Calculated properties

Q: What does PET-OMat-S (machine-learned potential) give for Ca2CdSeO6 in R-3?
A: The G_VRH is 41.66 GPa, the Young's modulus (Voigt–Reuss–Hill average) is 111.2 GPa, the Poisson's ratio (Voigt–Reuss–Hill average) is 0.335, the isotropic aggregate VP is 5.883 km/s, the polycrystalline shear wave velocity is 2.932 km/s and the Debye temperature ΘD from the average sound velocity is 420.9 K.

Q: What does PET-OMAD-S (machine-learned potential) give for InGa3P2Bi2 in P-4m2?
A: The G_VRH is 17.00 GPa, the Young's modulus (Voigt–Reuss–Hill average) is 46.10 GPa, the second-order elastic constant C11 is 72.53 GPa, the second-order elastic constant C12 is 40.79 GPa, the second-order elastic constant C13 is 45.20 GPa and the second-order elastic constant C33 is 72.50 GPa.

Task: estimate the PET-MAD-S 1.6+D3(BJ) (machine-learned potential) result for Cs2Rb2TeHI in Imm2.
Answer: G_VRH 5.97 GPa, Young's modulus (Voigt–Reuss–Hill average) 15.36 GPa, highest zone-center phonon frequency of the computed cell 660.3 cm^-1, alloy formation enthalpy from the I4mm parent compounds Cs4TeHI and Rb4TeHI 11.03 meV atom⁻¹, Poisson's ratio (Voigt–Reuss–Hill average) 0.286 and isotropic aggregate VP 2.278 km/s

Q: What does PET-OMAD-S (machine-learned potential) give for BaZn2AgGa in I4mm?
A: The G_VRH is 15.48 GPa, the Young's modulus (Voigt–Reuss–Hill average) is 42.21 GPa, the second-order elastic constant C11 is 86.10 GPa, the second-order elastic constant C12 is 20.70 GPa, the second-order elastic constant C13 is 45.47 GPa and the second-order elastic constant C33 is 70.09 GPa.

Q: What does MACE-MPA-0 (machine-learned potential) give for Hf3MnO in Pm-3m?
A: The G_VRH is 63.59 GPa, the Young's modulus (Voigt–Reuss–Hill average) is 165.6 GPa, the second-order elastic constant C11 is 211.5 GPa, the second-order elastic constant C12 is 103.4 GPa, the second-order elastic constant C44 is 70.87 GPa and the Poisson's ratio (Voigt–Reuss–Hill average) is 0.302.

Q: What does GGA-PBEsol give for AuCuIn2Se4 in I-4?
A: The G_VRH is 16.42 GPa, the Young's modulus (Voigt–Reuss–Hill average) is 45.25 GPa, the second-order elastic constant C11 is 75.59 GPa, the second-order elastic constant C12 is 54.03 GPa, the second-order elastic constant C13 is 54.92 GPa and the second-order elastic constant C33 is 77.44 GPa.

Q: What does GGA-PBEsol give for Ag2CaSnS4 in I-42m?
A: The G_VRH is 8.87 GPa, the Young's modulus (Voigt–Reuss–Hill average) is 25.21 GPa, the second-order elastic constant C11 is 70.03 GPa, the second-order elastic constant C12 is 63.65 GPa and the second-order elastic constant C13 is 48.48 GPa.

Q: What does MACE-MPA-0 (machine-learned potential) give for In2MnZnF6 in Fm-3m?
A: The G_VRH is 27.57 GPa, the Young's modulus (Voigt–Reuss–Hill average) is 72.77 GPa, the second-order elastic constant C11 is 105.3 GPa, the second-order elastic constant C12 is 48.36 GPa, the second-order elastic constant C44 is 26.98 GPa and the Poisson's ratio (Voigt–Reuss–Hill average) is 0.320.

Q: What does GFN1-xTB (tight binding) give for Ga2Al2PSbAs2 in Fmm2?
A: The G_VRH is 25.70 GPa, the Young's modulus (Voigt–Reuss–Hill average) is 67.96 GPa, the highest zone-center phonon frequency of the computed cell is 389.3 cm^-1, the Poisson's ratio (Voigt–Reuss–Hill average) is 0.322, the theoretical Vickers hardness (Hv, empirical model) is 3.881 GPa and the isotropic aggregate VP is 4.722 km/s.

Task: estimate the PET-MAD-S 1.6 (machine-learned potential) result for ZrAuGa2 in P4/mmm.
Answer: G_VRH 46.84 GPa, Young's modulus (Voigt–Reuss–Hill average) 121.5 GPa, second-order elastic constant C11 143.3 GPa, second-order elastic constant C12 89.36 GPa, second-order elastic constant C13 70.44 GPa and second-order elastic constant C33 149.6 GPa

Task: estimate the PET-OMat-S (machine-learned potential) result for Pb2CdSn2S5 in R-3m.
Answer: G_VRH 8.88 GPa, Young's modulus (Voigt–Reuss–Hill average) 25.29 GPa, second-order elastic constant C11 68.22 GPa, second-order elastic constant C12 52.60 GPa, second-order elastic constant C13 44.01 GPa and second-order elastic constant C33 80.01 GPa

Q: What does r²SCAN give for Ca4SiGe in R-3m?
A: The G_VRH is 27.12 GPa, the Young's modulus (Voigt–Reuss–Hill average) is 65.94 GPa, the second-order elastic constant C11 is 73.01 GPa, the second-order elastic constant C12 is 18.99 GPa and the second-order elastic constant C13 is 24.02 GPa.